Computed values

crystal  symmetry  case  theory  remark  result
Sr2CrN3  P-1  (001) surface, ending in N over Sr  r2SCAN  -  outward relaxation of surface N atoms relative to the slab center -0.07 Å
Ca₃Zn₄Si₄  Immm, #71  (010) surface plane, top layer Ca₃Zn₄Si₄, then Ca₃Zn₄Si₄  r2SCAN  -  work function Φ 3.81 eV
Sr₂Pd₂In  C2/c, #15  (110) surface plane, top layer half a layer of Sr, then Pd  r2SCAN  -  E_surf 0.74 J m-2
Ba₃CaRuO₆  R3̄c, #167  (112̄0) surface plane, top layer 2 Ba, then 2 O, from the bulk band edges  r2SCAN  The ionisation energy lies outside the usual range, so it may be wrong  ionization energy 1.64 eV